Simulation summary

compound, symmetry, system, functional, remark, result
Al₂O₃/4H-SiC(0001), -, O atom (bonded to 1 Si at 1.67 Å and 3 Al at 1.94 to 2.19 Å; 0.8 Å into the amorphous Al2O3 from the interface at the Si face (0001) of 4H-SiC) in a stack, PBEsol ΔSCF on HSE06 geometries, atoms' shifts narrowly missed their lab check; one small model of the interface, "O 1s binding energy shift relative to the average inside the amorphous Al₂O₃ -0.28 eV; O 1s XPS shift (initial-state part, referenced to the average peak position inside the amorphous Al₂O₃ film) 0.25 eV; ΔBE(O 1s) from final-state screening (vs. a-Al₂O₃ interior average) -0.53 eV"
"In-Ga-Zn oxide (amorphous, 4:1:1 metal atomic ratio)", -, "O atom (of a hydroxyl; neighbours In at 2.22 Å (which has 6 O), In at 2.28 Å (5 O), In at 2.30 Å (5 O); H at 1.007 Å; 1.01 Å from the defect) at interstitial H (charge +1; as a hydroxyl; nearest metals In at 2.7 Å, Ga at 2.7 Å, In at 2.7 Å, In at 2.8 Å and In at 2.9 Å)", DFT (r2SCAN), "not checked against measurements; a learned potential made the glass; without the cell's charged background, about 0.2 eV higher per unit of positive charge; with the core hole its sign may differ", initial-state O 1s core-level binding energy shift relative to the O average in the defect-free film 1.35 eV; initial-state O 1s core-level binding energy shift relative to the same atom in the defect-free structure 1.50 eV
CF₄ adsorbate on a clean GaN(101̄0) substrate, -, molecularly adsorbed at 1.01 per nm², r²SCAN+rVV10, -, "Q_Bader(adsorbate), net -0.03 e; E_vac(after adsorption) − E_vac(before adsorption) -0.23 eV"
Ru at the coincidence interface of Cu(111) with Al-terminated α-Al2O3(0001), -, "substituting on the most compressed Cu site, one solute atom per 0.72 nm², matched at 13:4 surface cells, rotated by 13.9°, Al2O3 strained by -4.2% and -4.2%", DFT (r2SCAN), "not checked against measurements; an idealized interface, with no sites tried inside the Al2O3; the cell's two interfaces act on each other across the thin layer", "solute segregation energy, referenced to a substitutional site in bulk Cu (negative values favour segregation) 0.31 eV"
pair of neutral Ne and Ti atoms in vacuum, -, "lowest state found, classical two-body scattering using the repulsive portion of V(R), COM collision energy", scalar-relativistic PBE0, not checked against measurements, diffusion cross section at 100 eV 2.55 Å²; diffusion cross section at 300 eV 1.36 Å²; diffusion cross section at 1000 eV 0.655 Å²; diffusion cross section at 3000 eV 0.277 Å²
"ZrO₂:La,Si (P21/c monoclinic), La on 6.25% and Si on 3.12% of cation sites, compensating vacancies on 1.56% of O sites", -, "fully relaxed, single Zr₂₉La₂SiO₆₃ SQS", DFT (LDA), not checked against measurements, orientationally averaged ε_∞ 5.16
the gas-phase ion-pair formation e⁻ + InMe2(NHtBu) → InMe(NHtBu)⁺ + CH3⁻ + e⁻, -, -, r²SCAN-D4//ωB97X-D3(BJ), not checked against measurements, thermochemical threshold E_th(0 K) 8.47 eV
wurtzite AlN alloyed with Gd at 4.17% of the cation sites, -, "zero stress, single Al₄₆Gd₂N₄₈ SQS, monodomain state", DFT (LDA), the same calculation in r2SCAN+rVV10 missed its lab check, "piezoelectric coefficient d33 6.8 pm/V; piezoelectric coefficient d31 -2.9 pm/V; piezoelectric coefficient d15 -3.7 pm/V; film piezoelectric modulus d33,f under substrate clamping, along c 4.90 pm/V"
a-SiO₂ slab with 4.1 surface OH per nm², -, "MoO2Br2 adsorbed on a full inhibitor layer of acetic acid (bound by AcOH + OH* → C2H3O2* + H2O; 3.4 per nm²), A = 1.45 nm² per cell", r²SCAN+rVV10, not checked against measurements; one patch of a glass that a learned potential made; the slab has a lower form, E_ads of the molecule (negative = bound) -0.89 eV
Al(iPr-amd)Cl2 adsorbed on Al-terminated θ-CuAl2(001), -, "iPr-amd: N,N'-diisopropylacetamidinate", detailed balance with unit sticking on r²SCAN+rVV10//rev-vdW-DF2, the same calculation in rev-vdW-DF2 missed its lab check on binding energies, log10(k_d/s⁻¹) for desorption at 200 °C 6.4; log10(k_d/s⁻¹) for desorption at 300 °C 9.1; log10(k_d/s⁻¹) for desorption at 400 °C 11.0
AlH₃(N(CH₃)₃)* on Mo(110), -, -, RPBE//rev-vdW-DF2, "the same calculation in rev-vdW-DF2 missed its lab check; some starts fell apart, so it may be short-lived", "E_ads (negative if bound) -2.60 eV; formation energy relative to Al(s), CH₄(g), NH₃(g) and H₂(g) 0.78 eV"
polar orthorhombic (Pca21) HfO2 with N on 3.12% of the anion sites and compensating vacancies on 1.56% of the O sites, -, "stress-free, Hf32O61N2 cell, lowest unconstrained path found for polarization reversal in 32 formula units", r²SCAN+rVV10, not checked against measurements, energy barrier for polarization reversal 53.1 meV per formula unit
Mo adatom on pseudomorphic 2 ML Rh/Ru(0001), -, -, DFT (PBEsol), the added element's arrangement is assumed, "d_min(adatom–Rh) at the saddle point of the lowest-energy hopping path 2.22 angstrom; saddle-point height over the outermost atom of the clean surface, lowest-energy hopping path 1.58 angstrom; net Bader charge at the saddle point of the lowest-energy hopping path 0.71 e; magnitude of the adatom's Hirshfeld spin moment at the transition state of the lowest-barrier hop 0.00 Bohr magnetons"
amorphous ternary oxide containing gallium and zinc in a mole ratio of 1 to 2, -, "O atom (bonded to 3 Zn; to 4 Zn without the defect; 3.53 Å from the defect) at interstitial H (charge +1; as a hydroxyl; nearest metals Zn at 2.5 Å, Zn at 2.5 Å, Zn at 2.5 Å, Zn at 2.9 Å and Ga at 2.9 Å)", DFT (r2SCAN), such values missed their lab check; a learned potential made the glass, ¹⁷O quadrupolar coupling constant C_Q 5.10 MHz; EFG asymmetry parameter η 0.58
amorphous AlN, -, one H2 molecule, r²SCAN on r²SCAN+rVV10 geometries, "not checked against measurements; a learned potential made the glass; for the intact gas, which may also react with the glass; may be too low, as a cell with no path isn't counted", "activation energy for permeation, from the gas phase to the top of the easiest path through the glass (median of 4 cells) 4.25 eV; energy barrier for diffusion along the easiest path through the glass (highest point minus lowest-energy site, median of 4 supercells) 3.76 eV"
cubic BAs, F-43m, "interstitial Fe, neutral, 2 unpaired electrons, 1e20 defects/cm³", PBEsol (partly with r²SCAN force constants) + T-matrix and Boltzmann transport, "the same calculation in r2SCAN missed its lab check; leaves out scattering by the defect's spin or reorientation; from a small supercell, whose images affect the defect strongly", drop in κ_lat at T = 300 K 88 %; increase in inverse thermal conductivity at 300 K 5.9 m K/kW
(221)[11̄0] symmetric tilt GB in C11b-structure WSi₂, -, -, r²SCAN + Landauer transport, "this method missed its lab check on pure metals' clean boundaries; sensitive to the cell, as the crystal has few channels", resistance-area product 18.1 fΩ m²; average electron reflection coefficient 70.9 %; Landauer G/A 0.03926 ×10¹⁵ S/m²
isolated gold adatom on an unsupported 2H-WS₂ monolayer, -, -, r²SCAN+rVV10 with spin–orbit coupling, such values missed their lab check, ε(+/0) − E_v 0.03 eV; donor ionization energy (+/0) 1.68 eV; (+1/0) charge transition level relative to the vacuum level -5.69 eV; acceptor ionization energy (0/-) 1.71 eV; E_c − ε(0/-) 0.00 eV; (0/-1) charge transition level relative to the vacuum level -4.01 eV
"TiN(111) capped by 1 ML O in the next-layer N positions, with one in three O bearing H", -, "full inhibitor layer of butylphosphonic acid (bound by BuPO3H2 → BuPO3H2*), A = 1.62 nm², θ = 4.9 molecules nm⁻²", rev-vdW-DF2//r²SCAN+rVV10, r2SCAN+rVV10 missed its lab check on layers' densities and losses, "mean reaction energy, ΔE_rxn, per molecule -1.67 eV; reaction energy for refilling the vacancy left by the most weakly bound molecule -1.36 eV"
bare alpha-Al₂O₃ (0001), -, "N atom (in C9H24HfN3; bonded to 2 C and Hf, and to Al of the surface; one of 2 alike) of the adsorbed product of the step Hf(NEtMe)4 → Hf(NEtMe)3* + NEtMe*, surface coverage 0.73 nm⁻²", r²SCAN on r²SCAN+rVV10 geometries, the product may have lower forms, "Bader effective charge of nitrogen in the ground state -1.45 e; Bader charge on N in the core-hole state, including the charge of the hole -1.29 e; Bader electrons gained by the adsorbate upon core-hole creation (overestimates the charge transfer) 0.18"
hydrogen interstitial (H_i) in amorphous Ga-Zn oxide with Ga:Zn = 1:5, -, -, HSE06 (relaxed in HSE06), a learned potential made the glass; not checked against measurements; a larger cell would probably lower r2SCAN's barrier at most sites, "standard deviation over sites of the lowest single-hop barrier, charge -1, from H on metal to a hydroxyl 0.25 eV"
amorphous SiBCN with 8% H (modelled as Si28B24N54C8H10), -, "reaction B-N + H2O → B-OH + H-N of one molecule with one B-N bond, mean over 3 typical bonds", r²SCAN+rVV10, "barely checked against measurements; the glass is a bond-switching model; this glass's gap and easiest reactions may be those of defects; probably about 0.2 eV too low, to judge by coupled cluster on molecules; many such bonds gave no path; at some sites the attacked bond doesn't fully break", energy of the transition state with respect to the separated reactants (free molecule and glass) 0.91 eV; transition-state energy above the molecule's lowest state beside the bond 1.58 eV
amorphous Si3N4 with 4.3 NH2 and 4.3 NH per nm², -, "reaction N-H* + Ru(EtCp)2 → N-Ru(EtCp)* + EtCpH (Ru(EtCp)2 = bis(ethylcyclopentadienyl)ruthenium) at a full inhibitor layer of pivalic acid (bound by tBuCOOH + NH2* → C5H9O2* + NH3; 3.4 per nm²), less one molecule per cell,, 1.16 nm² cell, gas at 10 Pa", transition-state theory on r²SCAN+rVV10, not checked against measurements; a higher saddle may lie on the way; its edge-sharing tetrahedra may be unusually reactive; one patch of a glass that a learned potential made; the slab has a lower form; with estimated vibrations, "Arrhenius activation energy at 250 °C, relative to the adsorbed state 3.97 eV; log10 of the attempt frequency for reaction from the adsorbed state in s⁻¹ at 250 °C 12.9; log10 k_fwd (k_fwd in s⁻¹, adsorbed reactant) at 250 °C -25.3; log10 of the reverse rate constant in s⁻¹ at 250 °C 8.7; log10 of the reactive sticking coefficient at 250 °C -36.5"
"Si(OH)₃–OSiH₃ + H2O (aqueous Si–O cleavage, SiO₂ cluster model)", -, "associative mechanism in pure water, 2 extra explicit H2O, alternative to the lowest-energy path found", r²SCAN-D4/SMD//B3LYP-D4, this method missed its lab check, "overall free-energy barrier ΔG‡ (25 °C, largest climb from the reactants or any earlier minimum) 80.3 kJ/mol"
cyclo[CH2CH2CH2CHCH] adsorbed on Rh(211), -, -, r²SCAN+rVV10//rev-vdW-DF2, the same calculation in rev-vdW-DF2 missed its lab check on binding energies; the slab's lower magnetic state isn't used, harmonic Gibbs free energy of adsorption at 10 Pa and 200 °C -0.90 eV; harmonic Gibbs free energy of adsorption at 10 Pa and 300 °C -0.64 eV; harmonic Gibbs free energy of adsorption at 10 Pa and 400 °C -0.37 eV
"calcium and titanium co-doped AlN, hexagonal BN-like polymorph with planarity enforced, 8.33% and 8.33% of cation sites respectively", -, "fully relaxed, single Al₄₀Ca₄Ti₄N₄₈ SQS", DFT (LDA), the same calculation in HSE06 missed its lab check, calculated energy gap (counting any defect levels) 1.18 eV
pair of neutral Cd and Cs atoms in vacuum, -, "lowest electronic state found, interaction energy divided by the bare nuclear Coulomb repulsion", scalar-relativistic r²SCAN, not checked against measurements, Coulomb screening factor for atoms 0.8 Å apart 0.0156; Coulomb screening factor for atoms 0.9 Å apart 0.0112; Coulomb screening factor for atoms 1 Å apart 0.00788; Coulomb screening factor for atoms 1.1 Å apart 0.00558; Coulomb screening factor for atoms 1.2 Å apart 0.00400; Coulomb screening factor for atoms 1.3 Å apart 0.00292
the reaction NH2NH* → NHNH* + H* on N-terminated ε-TaN(10-11), -, -, optB88-vdW//rev-vdW-DF2, the same calculation in rev-vdW-DF2 missed its lab check, activation barrier relative to the adsorbed reactant 0.56 eV
wurtzite-type AlN(0001) capacitor with N-terminated VN(111) electrodes at zero bias, -, "8-cation-layer film, NaCl-type VN coherently strained to it, single domain, atomically abrupt interfaces, polarization pointing from layer 1 to the last layer", r²SCAN+rVV10, not checked against measurements; the electrode is strained by up to 5.6%; an electrode reconstructed, average cation charge from Bader analysis in cation layer 7 2.40 e; average cation charge from Bader analysis in cation layer 8 2.41 e
pyrite-type CuS₂, -, at the r2SCAN equilibrium geometry, r²SCAN + Boltzmann transport with a constant relaxation time, this method missed its lab check on Hall coefficients for a constant mean free path, weak-field ordinary Hall coefficient at 295 K 2.81 ×10⁻¹⁰ m³/C
gas-phase ligand-exchange reaction Rh(CH₂CHCH₂)₃ + SiH₂Cl₂ → Rh(CH₂CHCH₂)₂Cl + SiH₂ClCH₂CHCH₂, -, -, transition-state theory with Eckart tunneling on PW6B95-D3(BJ)//ωB97X-D3(BJ), "not checked against measurements; part of the path wasn't followed, so the barrier may be higher", log₁₀[k_∞(100 °C)/(cm³ molec⁻¹ s⁻¹)] -24.3; log₁₀[k_∞(200 °C)/(cm³ molec⁻¹ s⁻¹)] -22.5; log₁₀[k_∞(300 °C)/(cm³ molec⁻¹ s⁻¹)] -21.2; log₁₀[k_∞(400 °C)/(cm³ molec⁻¹ s⁻¹)] -20.4
gas-phase reaction [GaH2(OMe)]2 → 2 GaH2(OMe), -, -, r²SCAN-D4//PBE0-D3(BJ), not checked against measurements, reaction enthalpy for dissociation at 298 K 188.6 kJ/mol